Cu5Te4 [Pmm2]
functional: r²SCAN, from the Fermi surface
direction-averaged plasma frequency: 4.07 eV

NiRuSi4 [P4/mmm]
functional: r²SCAN, from the Fermi surface
direction-averaged plasma frequency: 5.28 eV